When the point defect La_Ti in SnTi₃ in Pm-3m, cubic (site fraction 1/24) is calculated with r2SCAN, the lattice parameter a is 4.191 angstrom, the avg. dopant–NN distance (12 neighbors) is 3.063 angstrom and the relative change in volume per atom is 2.638 %.
We ran r2SCAN on S substituting for P (site 3 of 3) in In7P6As in Imm2 (1 in 12) and found that its lattice parameter a is 4.222 angstrom, its cell length b is 29.45 angstrom, its unit-cell parameter c is 5.955 angstrom, its avg. dopant–NN distance (4 neighbors) is 2.648 angstrom and its relative change in volume per atom is 1.198 %.
We ran PBEsol on Sn₂CdPbSe₄ in Pmmm, orthorhombic and found that its lattice parameter a is 4.157 angstrom, its cell length b is 5.956 angstrom, its unit-cell parameter c is 8.343 angstrom, its mass per unit volume is 7.017 g/cc, its average nearest-neighbor distance is 2.898 angstrom and its average distance from Se to its 6 nearest neighbors is 2.957 angstrom.
When AlSc₅N₆ in Cmmm, orthorhombic is calculated with r2SCAN, the lattice parameter a is 4.465 angstrom, the cell length b is 13.27 angstrom and the unit-cell parameter c is 4.463 angstrom.